Within HSE, the (110) surface of LaYS3 (space group P21/m) (10.6 Å film) is found to have a conduction band minimum below the vacuum level of 4.08 eV.

Within PET-OMat-S (machine-learned potential), Fe₄Hf₅Pd (space group P4/mmm) (remark: without LO-TO splitting) is found to have a highest Γ-point phonon frequency of 233 1/cm.

Within HSE06+D3, a two-dimensional (2D) nanosheet of Ga₂In₄Se₃Te₃ (space group Cm) (1 layer) is found to have a cleavage energy of 0.18 J/m2.

PdPtIn2 (space group P4/mmm) was studied in optB88-vdW, where its atomic volume equals 18.4 Å³ per atom.

The (100) face of Cu₂GdGe₂ (space group I4/mmm) (4.0 Å film) was studied in HSE03 (remark: doubtful: it includes the strain energy of another functional's geometry), where its γ_surf equals 1.39 J/m2.

Within mBEEF, Al₂As₆BGa₃ (space group P3m1) is found to have a calculated max. energy gap near EF of 0.452 eV and a calculated energy of the lowest unoccupied state relative to the highest occupied state of 0.452 eV.

NbFeIrAl (space group F-43m) was studied in r²SCAN, where its N(E) within ~0.4 eV of EF equals 0.491 states/eV per atom, its spin polarisation in the vicinity of the Fermi level equals 49.68 % and its largest atomic spin magnetic moment equals 1.392 μ_B.

A neutral oxygen vacancy (site 3 of 4) in Al₂O₇V₂ (space group C2/c) (44-atom cell) was studied in r²SCAN, where its calculated max. energy gap near EF equals 0.260 eV and its calculated energy of the lowest unoccupied state relative to the highest occupied state equals 0.000 eV.